Simulation summary

| Crystal | Case | Method | Remark | Equilibrium charge state for E_F = E_VBM of a-InGaZnO4 [e] | Charge state of lowest formation energy at the conduction band minimum of amorphous InGaZnO4 [e] |
|---|---|---|---|---|---|
| an O vacancy with added 2 H near the interface of amorphous Al2O3 on amorphous InGaZnO4 | 0.2 Å into the amorphous InGaZnO4 from interface 1 | TASK | one site in one model; shallow levels aren't counted; the passivant doesn't stay bonded at the defect; its depth differs with its charge | 4 | 2 |
| an O vacancy with added NH near the interface of amorphous SiO2 on amorphous InGaZnO4 | 5.6 Å into the amorphous SiO2 from interface 1 | TASK | one site in one model; shallow levels aren't counted | 1 | 0.00 |